First-principles data

LAK with a full core hole on r²SCAN geometries predicts that an O atom (neighbours Ga at 1.85 Å (which has 5 O), Zn at 1.89 Å (4 O), Zn at 1.97 Å (4 O), Zn at 2.14 Å (4 O)) in amorphous gallium-zinc oxide (1:5 Ga:Zn) (pristine structure from quench run 6, 1 eV line broadening, absolute energy scale set by the measured peak of ZnO) (remark: such values missed their lab check; a learned potential made the glass) has an onset of the O K-edge absorption (where the cross-section reaches 0.25 Mb) of 532.58 eV, a centroid of the O K-edge absorption (over 528 to 548 eV) of 538.80 eV, a peak energy of the O K-edge absorption (1st of 2 peaks) of 535.5 eV and a peak energy of the O K-edge absorption (2nd of 2 peaks) of 540.5 eV.

HSE gives Ti on Ga's site with added H near the interface of amorphous Al2O3 on β-Ga2O3(-201) (2.3 Å deep, β-Ga2O3 side of interface 1) (remark: one site in one model; its depth differs with its charge) a net spin moment (charge state +1) of 1 μB and a largest Hirshfeld spin of one atom, on Ti (charge state +1) of 0.87 μB.

r²SCAN+rVV10 gives polar Pca2₁ ZrO2 with cation-site fractions of 3.12% La and 3.12% V (zero external stress, random alloy modelled by one Zr30LaVO64 SQS) (remark: not checked against measurements) a lattice constant a of 5.305 Å, a lattice constant b of 5.075 Å and a lattice constant c of 5.101 Å.

r²SCAN predicts that an O atom (bonded to 4 In; 2.76 Å from the defect) at an O vacancy holding one H (charge -1; as H on metal; the missing O was bonded to 4 In; nearest metals In at 2.1 Å, In at 2.1 Å, In at 2.5 Å, In at 2.6 Å and In at 2.8 Å) in amorphous In-Ga-Zn oxide (In:Ga:Zn = 3:1:1) (remark: such values missed their lab check; a learned potential made the glass; it may ionize in a larger cell; metals trap two of the electrons, and in HSE06 such forms are almost never as stable as charge +1) has a quadrupole coupling C_Q of ¹⁷O of -2.82 MHz and a field-gradient asymmetry η of 0.70.